When the reaction La-O-H* + ZrCl4 → La-O-ZrCl3* + HCl (next cycle's ligand exchange; following O-H* + LaCp3 → O-La(C5H5)2* + CpH and then O-La(C5H5)2* + H2O → O-La(C5H5)(OH)* + CpH and then O-La(C5H5)(OH)* + H2O → O-La(OH)2* + CpH; the grafted La is bonded to two O and two OH of the surface) on low-cristobalite SiO2(101) carrying 4.9 single (Q³) SiOH groups per 100 Å² (periodic cell with a 1.63 nm² cross section) is calculated with transition-state theory on RPBE//r2SCAN+rVV10 (remark: r2SCAN+rVV10 missed its lab check on barriers; a lower path may exist; the starting surface has a lower form), the log10 surface reaction rate constant (s⁻¹, from the adsorbed state, 100 °C) is 2.8, the log10 surface reaction rate constant (s⁻¹, from the adsorbed state, 200 °C) is 5.1, the log10 surface reaction rate constant (s⁻¹, from the adsorbed state, 300 °C) is 6.6 and the log10 surface reaction rate constant (s⁻¹, from the adsorbed state, 400 °C) is 7.7.